Simulation summary

r²SCAN predicts that a Zn atom (bonded to 4 O; 3.60 Å from the defect) at an O vacancy (charge 0; the missing O was bonded to 2 Ga and 1 Zn; nearest metals Ga at 1.3 Å, Ga at 1.5 Å, Zn at 2.6 Å, Zn at 3.1 Å and Zn at 3.1 Å) in amorphous oxide of Ga and Zn in the atomic ratio 1:5 (remark: such values missed their lab check; a learned potential made the glass) has a ⁶⁷Zn quadrupole coupling C_Q (eQV_zz/h) of 21.5 MHz and a quadrupolar asymmetry parameter η_Q of 0.55.
LAK on r2SCAN geometries gives a Zn atom (neighbours O at 1.86, 1.93 and 1.96 Å; nearest metal In at 2.98 Å; 3.28 Å from the defect) at interstitial H (charge +1; as a hydroxyl; nearest metals Ga at 2.4 Å, Zn at 2.6 Å, In at 2.7 Å, Ga at 3.2 Å and Zn at 3.3 Å) in amorphous InGaZnO4 with a low mass density of 4.75 g cm⁻³ (remark: such values missed their lab check; a learned potential made the glass; includes a lasting rearrangement of the glass) a ⁶⁷Zn quadrupole coupling C_Q (eQV_zz/h) of 47.7 MHz and a quadrupolar asymmetry parameter η_Q of 0.49.
r²SCAN predicts that a Zn atom (bonded to 3 O; to 4 O without the defect; 2.74 Å from the defect) at an O vacancy with one H 2.7 Å away (charge -1; as H on metal; the missing O was bonded to 4 Zn; the metals nearest to the vacant site are Zn at 1.6 Å, Zn at 1.7 Å, Zn at 1.7 Å, Zn at 2.8 Å and Zn at 3.1 Å) in amorphous oxide of In and Zn in the atomic ratio 1:5 (remark: such values missed their lab check; a learned potential made the glass; metals trap two of the electrons, and in HSE06 such forms are almost never as stable as charge +1) has a ⁶⁷Zn quadrupole coupling C_Q (eQV_zz/h) of 53.4 MHz and a quadrupolar asymmetry parameter η_Q of 0.15.
LAK on r2SCAN geometries predicts that a Zn atom (bonded to 3 O and 1 H; to 4 O without the defect; 1.98 Å from the defect) at an O vacancy holding two H (charge +2; as one H on metal and a hydroxyl; the missing O was bonded to 4 Zn; nearest metals Zn at 1.9 Å, Zn at 1.9 Å, Zn at 2.0 Å, Zn at 2.0 Å and Ga at 3.6 Å) in a-InGaZnO (In:Ga:Zn = 5:1:6) (remark: such values missed their lab check; a learned potential made the glass) has a ⁶⁷Zn quadrupole coupling C_Q (eQV_zz/h) of 31.5 MHz.